Simulation summary

gas-phase reaction TaI5 + CH3SH → Ta(CH3S)I4 + HI by ωB97X-D3(BJ) => internuclear separation of the reacting Ta–I bond in the first reactant 2.61 angstrom, Mayer bond index for the Ta-I bond that reacts in the first reactant 1.26, Hirshfeld atomic charge on tantalum in reactant 1 0.34 e, bond distance d(H–S) (reactant 2, reacting bond) 1.34 angstrom, H–S Mayer bond order in the second reactant (reacting bond) 0.98
gas-phase ligand exchange between TaI5 and BCl3 to form TaClI4 and BCl2I by ωB97X-D3(BJ) => internuclear separation of the reacting Ta–I bond in the first reactant 2.61 angstrom, Mayer bond index for the Ta-I bond that reacts in the first reactant 1.26, Hirshfeld atomic charge on tantalum in reactant 1 0.34 e, bond distance d(B–Cl) (reactant 2, reacting bond) 1.74 angstrom, B–Cl Mayer bond order in the second reactant (reacting bond) 1.33, Hirshfeld partial charge on the B atom of the second reactant 0.16 e